When a (001)-oriented surface of Ag1 Au1 (space group Imma) (slab thickness = 16.2 Å) is calculated with MS-B86bl, the WF is 4.49 eV.

We ran DFT (LDA) on a (010)-oriented surface of Al2 Ca2 Ga1 (space group C2/m) (slab thickness = 4.5 Å) and found that its WF is 3.21 eV.

When a thin (110)-oriented layer of Al1 Mo1 Ti2 (approx. thickness 14 Å, W instead of the outermost Ti) is calculated with HSEsol, the WF is 5.18 eV.

We ran DFT-r2SCAN on a (101)-oriented surface of Al2 Cu1 Se4 (space group I-42m) (slab thickness = 14.3 Å) and found that its WF is 5.97 eV.